β-KBH4, Ca replacing K (Ca_K) by HSE06 hybrid DFT (remark: further charges may be stable) -> transition level above valence band (+1/0) 6.74 eV, transition level below conduction band (+1/0) 0.66 eV
AgC3N2H6S [P-1, No. 2], H vacancy (V_H), 2i Wyckoff site with reduced coordinates (0.4, 0.34, 0.5) by HSE06 hybrid DFT (remark: further charges may be stable) -> transition level above valence band (+1/0) 2.00 eV, transition level below conduction band (+1/0) 2.41 eV, transition level above valence band (0/-1) 4.07 eV, transition level below conduction band (0/-1) 0.34 eV
α-quartz SiO2 [P3_221, No. 154], C–Zr complex (C_O–Zr_Si) by PBE0 (remark: C_O–Zr_Si(+4) has rearranged away from the named sites; C_O–Zr_Si(+4) may not be converged; C_O–Zr_Si(+3) has rearranged away from the named sites; C_O–Zr_Si(+3) may not be converged; the host may rearrange around C_O–Zr_Si(+4); a lower state of C_O–Zr_Si(+4) may be missing) -> transition level above valence band (+4/+3) 0.72 eV
MgPd2PtO6 [Cmmm], interstitial H by r2SCAN with HSE06 band edges -> transition level above valence band (+1/0) 0.47 eV, transition level below conduction band (+1/0) 0.02 eV
Y4GeTe4 [C2/m, No. 12], N replacing Ge (N_Ge) by HSE06 hybrid DFT -> transition level above valence band (+1/0) 0.17 eV, transition level below conduction band (+1/0) 0.00 eV
Sr3ZnPtO6 [R-3c], Li on Sr's site by HSE06 hybrid DFT (remark: further charges may be stable) -> transition level above valence band (0/-1) 0.49 eV, transition level below conduction band (0/-1) 3.90 eV
Mg3BN3 [P4/mmm, No. 123], Mg vacancy (V_Mg), Wyckoff site 2h, x = 0.5, y = 0.5, z = 0.26 by r2SCAN with HSE06 band edges (remark: further charges may be stable) -> transition level above valence band (-1/-2) 0.96 eV, transition level below conduction band (-1/-2) 0.30 eV
Mg3Si6P8 [P4_332, No. 212], H interstitial (H_i) by DD-RSH-CAM -> transition level above valence band (+1/-1) 1.96 eV, transition level below conduction band (+1/-1) 0.88 eV
MgP2O6 [C2/c], Cu on Mg's site, site 4c at 0.25 0.25 0 by r2SCAN with HSE06 band edges -> transition level above valence band (+1/0) 1.37 eV, transition level below conduction band (+1/0) 6.37 eV, transition level above valence band (0/-1) 4.63 eV, transition level below conduction band (0/-1) 3.11 eV
MgPt3O6 [Cmmm, No. 65], Pt vacancy (V_Pt), Wyckoff 2b, (x, y, z) = (0.5, 0, 0) by r2SCAN with HSE06 band edges (remark: further charges may be stable) -> transition level above valence band (0/-1) 0.06 eV, transition level below conduction band (0/-1) 1.28 eV, transition level above valence band (-1/-2) 0.23 eV, transition level below conduction band (-1/-2) 1.10 eV
beta-RuP4, Ru vacancy (V_Ru), 2i Wyckoff site with reduced coordinates (0.06, 0.63, 0.33) by r2SCAN with HSE06 band edges (remark: further charges may be stable) -> transition level above valence band (-1/-2) 1.26 eV, transition level below conduction band (-1/-2) 0.66 eV
Ba2InNbO6 [Fm-3m], Ba vacancy by HSE06 hybrid DFT -> transition level above valence band (0/-2) 0.66 eV, transition level below conduction band (0/-2) 4.46 eV